compound  symmetry  theory  linear birefringence  index of refraction (n)
Ca2Ta2O7  Fd-3m  r2SCAN, of the electrons alone, at long wavelengths  0.000  2.117